Calculated properties

a-InGaO (In:Ga = 1:5), O atom (bonded to 2 In and 2 Ga; 4.00 Å from the defect) at an O vacancy holding one H (charge -1; as H on metal; the missing O was bonded to 4 Ga; nearest metals Ga at 1.4 Å, Ga at 1.8 Å, Ga at 2.3 Å, Ga at 2.5 Å and Ga at 3.3 Å); HSE06 on r2SCAN geometries (remark: such values missed their lab check; a learned potential made the glass; it may ionize in a larger cell; metals trap two of the electrons, and in HSE06 such forms are almost never as stable as charge +1); quadrupole coupling C_Q of ¹⁷O -1.60 MHz